DFT results

Ge2SSe, isolated sheet
functional: r2SCAN
E_vac − E_CBM: 3.17 eV